{"formula": "am-InGaZnO4", "case": "O atom (bonded to 1 In, 2 Ga and 1 Zn; 3.55 Å from the defect) at interstitial H (charge -1; as H on metal; nearest metals Zn at 1.7 Å, Ga at 1.8 Å, Zn at 2.7 Å, Ga at 2.9 Å and Zn at 3.0 Å)", "xc": "r2SCAN", "remark": "not checked against measurements; a learned potential made the glass; usually not the lowest form at this charge; without the cell's charged background, about 0.2 eV higher per unit of positive charge; with the core hole its sign may differ", "initial-state contribution to the O 1s binding energy shift from the average over O atoms in the defect-free film [eV]": 0.44, "initial-state ΔBE(O 1s) vs. the same atom without the defect [eV]": -0.01}